DFT results

Calculations on a neutral O vacancy (V_O) in BaNb₂O₆ (No. 55) (Wyckoff site 4h, x = 0.2, y = 0.54, z = 0.5, oxygen-rich growth) with DFT-r2SCAN yield a defect formation enthalpy ΔH_f of 5.62 eV.

Calculations on a neutral Se vacancy (V_Se) in La₄MnOSe₆ (No. 186) (Wyckoff 6c, x = 0.12, y = 0.88, z = 0.06, selenium-rich) with DFT-r2SCAN yield a defect formation enthalpy ΔH_f of 3.85 eV.

With DFT-r2SCAN, we obtain for a neutral Ni vacancy (V_Ni) in CaNi₄Sn₂ (No. 140) (Ni-rich chemical potentials) a defect formation enthalpy ΔH_f of 0.49 eV.

With DFT-r2SCAN, we obtain for a neutral Ca vacancy in 1H-CaAlSi (P-6m2) (Ca-rich) a defect formation enthalpy ΔH_f of 2.09 eV.

With DFT-r2SCAN, we obtain for a neutral Co vacancy (V_Co) in CoNiSi₄ (No. 123) (Co-rich chemical potentials) a defect formation enthalpy ΔH_f of 2.88 eV.

With r2SCAN+rVV10, we obtain for a neutral Se vacancy (V_Se) in Na₃SbSe₃ (No. 198) (Se-rich chemical potentials) a defect formation enthalpy ΔH_f of 2.28 eV.

Calculations on a neutral Hf vacancy (V_Hf) in Hf₄CuP (No. 124) (Hf-rich chemical potentials) with DFT-r2SCAN yield a defect formation enthalpy ΔH_f of 3.33 eV.

With DFT-r2SCAN, we obtain for a neutral Dy vacancy in Dy(SeO3)Cl (Pnma) (Dy-rich) a defect formation enthalpy ΔH_f of 14.79 eV.

Calculations on a neutral Se vacancy (V_Se) in Co₂PdTa₄Se₁₂ (No. 12) (4i site at (0.18, 0, 0.76), Se-rich conditions) with r2SCAN+rVV10 yield a defect formation enthalpy ΔH_f of 2.36 eV.

With DFT-r2SCAN, we obtain for a neutral Ni vacancy (V_Ni) in Sc₃NiC₄ (No. 71) (Ni-rich chemical potentials) a defect formation enthalpy ΔH_f of 2.22 eV.

With DFT-r2SCAN, we obtain for a neutral Rb vacancy (V_Rb) in RbCuO (No. 139) (Rb-rich chemical potentials) a defect formation enthalpy ΔH_f of 2.41 eV.

Calculations on a neutral S vacancy (V_S) in 4H-ZnS (Wyckoff 2b, x = 1/3, y = 2/3, z = 0.44, under sulfur-rich conditions) with DFT-r2SCAN yield a defect formation enthalpy ΔH_f of 4.07 eV.

With r2SCAN+rVV10, we obtain for a neutral Ge vacancy (V_Ge) in high-temperature GeS₂ (in the germanium-rich limit, 4e position at fractional coordinates 0.33, 0.15, 0.72) a defect formation enthalpy ΔH_f of 2.28 eV.

With r2SCAN+rVV10, we obtain for a neutral O vacancy (V_O) in Sr₄Bi₂O (No. 107) (O-rich chemical potentials) a defect formation enthalpy ΔH_f of 6.49 eV.

Calculations on a neutral Al vacancy (V_Al) in In₃AlSb₄ (No. 215) (Al-rich chemical potentials) with r2SCAN+rVV10 yield a defect formation enthalpy ΔH_f of 2.57 eV.

Calculations on a neutral Pt vacancy (V_Pt) in CaLaPtGe₂ (No. 12) (Pt-rich chemical potentials) with DFT-r2SCAN yield a defect formation enthalpy ΔH_f of 2.33 eV.

With DFT-r2SCAN, we obtain for a neutral K vacancy (V_K) in KNaGdTaO₅ (No. 129) (K-rich chemical potentials) a defect formation enthalpy ΔH_f of 3.64 eV.

Calculations on a neutral V vacancy in YVB4 (Pbam) (V-rich) with DFT-r2SCAN yield a defect formation enthalpy ΔH_f of 4.33 eV.

Calculations on a neutral O vacancy (V_O) in MgZnO₂ (No. 26) (2b lattice site, (x, y, z) = (0.5, 0.33, 0.11), O-rich chemical potential limit) with DFT-r2SCAN yield a defect formation enthalpy ΔH_f of 5.14 eV.

Calculations on a neutral S vacancy (V_S) in SO₃ (No. 14) (S-rich chemical potentials) with r2SCAN+rVV10 yield a defect formation enthalpy ΔH_f of 5.85 eV.

Calculations on a neutral Co vacancy (V_Co) in Zr₂CoSi₂ (No. 12) (Co-rich chemical potentials) with DFT-r2SCAN yield a defect formation enthalpy ΔH_f of 1.70 eV.

With DFT-r2SCAN, we obtain for a neutral Ga vacancy (V_Ga) in Ga₂S₃ (No. 44) (Ga-rich chemical potentials) a defect formation enthalpy ΔH_f of 3.78 eV.

With DFT-r2SCAN, we obtain for a neutral O vacancy in Mg3TeO6 (R-3) (site 18f at 0.03 0.19 0.88, O-rich) a defect formation enthalpy ΔH_f of 3.82 eV.

Calculations on a neutral B vacancy (V_B) in Mg₂Rh₅ZnB₂ (No. 127) (B-rich chemical potentials) with DFT-r2SCAN yield a defect formation enthalpy ΔH_f of 2.23 eV.